Crystal & Symmetry & Functional & Formation energy [eV per atom] \\
\hline
LaOs₂B₂ & Fddd & r2SCAN & -0.52 \\